According to r²SCAN on HSE06 geometries, a titanium–vacancy defect pair (Ti(Si)–v(Si)) in 4H-silicon carbide (4H polytype, charge -2, spin 1, on the hexagonal site of Si and the quasi-cubic site of Si, about Cs symmetry, nucleus: Si with 4 C at 1.83 to 1.91 Å, 1.83 Å from the atom with the most spin, mean of 2 alike, the 2nd highest in isotropic coupling's size of 3 such) (remark: the isotropic part lacks core polarization) has an isotropic ²⁹Si hyperfine coupling a of 12.4 MHz and an axial ²⁹Si hyperfine coupling b (A∥ = a + 2b) of -0.40 MHz.